Simulation summary

Y₂CuZnAs₂O₂ (No. 115); r2SCAN; density of states within about 0.2 eV of the Fermi level: 0.181 states/eV per atom
Mo2AsP (Imm2); r2SCAN; volume: 15.3 Å³/atom